DFT results

the gas-phase oxidative addition RhCl(CO) + H2O → RhH(OH)Cl(CO) by PW6B95-D3(BJ)//ωB97X-D3(BJ) (remark: the same calculation in ωB97M-V missed its lab check on activation energies) -> activation enthalpy at 298 K (from separated reactants, triplet path) 152.0 kJ/mol
MgO [Fm-3m, #225], point defect P_O, charge +1, spin 1, about D3d symmetry, nucleus: O with 6 Mg at 2.10 to 2.16 Å, 2.96 Å from the atom with the most spin, mean of 6 alike by DD-PBE0 on HSE06 geometries -> isotropic ¹⁷O hyperfine coupling a -13.5 MHz, axial ¹⁷O hyperfine coupling b (A∥ = a + 2b) -6.16 MHz, quadrupole coupling eQVzz/h of ¹⁷O 0.92 MHz, net spin on the atom (in its Voronoi cell) 0.073 electrons